Calculated properties

At the hybrid DFT (HSE06) level, Mg6MnAs2 (P-62c) (remark: not the ground state; doubtful: it includes the strain energy of another functional's geometry) shows an E − E(P-62m order, 50% unlike pairs) of 41.26 meV atom⁻¹.
At the DFT (r2SCAN) level, Zr6GeBi2 (P-62c) shows an E − E(P-62m order, 50% unlike pairs) of 123.2 meV atom⁻¹.